amorphous InGaZnO₄, O atom (bonded to 2 Ga and 1 Zn; 2.91 Å from the defect) at interstitial H (charge -1; as H on metal; nearest metals Ga at 1.6 Å, Ga at 2.6 Å, In at 2.7 Å, Zn at 2.9 Å and Ga at 3.0 Å) by DFT (r2SCAN) (remark: not checked against measurements; a learned potential made the glass; usually not the lowest form at this charge; without the cell's charged background, about 0.2 eV higher per unit of positive charge; with the core hole its sign may differ) -> initial-state O 1s core-level shift (CLS) from the mean O binding energy in the defect-free film -0.22 eV, ΔE_B(O 1s, initial state) with respect to the same site in the defect-free cell -0.20 eV
the reaction CH3NCH2* → CH3NCH* + H* on Al-terminated θ-CuAl2(001) by optB88-vdW//rev-vdW-DF2 (remark: not checked against measurements) -> reaction energy with each species adsorbed separately 0.67 eV
gas-phase dissociative ionization e⁻ + Sb(OMe)2 → Sb(OMe) + OCH3⁺ (rearranged) + 2 e⁻ by CCSD(T)//ωB97X-D3(BJ) (remark: not checked against measurements) -> thermochemical onset at 0 K 10.04 eV
methylated amorphous SiO₂ with 2.8 × 10¹⁴ Si-CH₃/cm² and 1.4 × 10¹⁴ OH/cm² (SiOCH model), butanoic acid adsorbed, supercell area of 1.45 nm² by r2SCAN+rVV10 (remark: not checked against measurements; one patch of a glass that a learned potential made; the slab may have a lower form) -> energy of molecular adsorption, with negative values meaning bound -0.97 eV
silicon (100)-(2×1) with a single hydrogen on each dimer atom, after 5.1 H per nm² are replaced by bromine, cell area 1.18 nm² by r2SCAN+rVV10 (remark: from a provisional projection) -> mean Br-Si ICOHP for added bromine bonded to 1 Si -6.41 eV, mean bromine–silicon bond order (ICOBI) for added bromine bound to 1 Si 0.93
Si-for-Al substitution at the Σ5 (210)[001] symmetric tilt grain boundary in NiAl of CsCl type, areal solute density 1/0.73 nm⁻² by DFT (r2SCAN) (remark: not checked against measurements; the host has moments that may be an artifact) -> Rice-Wang ΔW_sep per solute, most favorable free-surface site on either side of the fracture (< 0 embrittling) -0.13 eV, change in the Griffith work of interfacial separation due to the solute (most stable site on either fracture surface) -0.03 J m-2, solute segregation energy to the free surface of NiAl, substitutional bulk reference, most favourable site on either fracture surface (negative favours segregation) -0.41 eV
aqueous conversion of [TiF2(OH)3(H2O)]⁻ (distorted octahedral, singlet) to [TiOF2(OH)]⁻ (tetrahedral, singlet), balanced with H2O(l) by PBE0-D3(BJ)/SMD//B3LYP-D4 with no outer waters (remark: not checked against measurements) -> standard Gibbs energy change (ΔG°, 25 °C) -23.3 kJ mol⁻¹
NH3 adsorbed on Ru(0001) precovered with 9.8 NH per nm², 1.02 nm² cell by rev-vdW-DF2 (remark: the layer rearranges into a higher form than its reference, and a lower one may exist) -> shortest N–Ru bond length between adsorbate and surface 2.21 Å, N–H bond length in the adsorbate 1.02 Å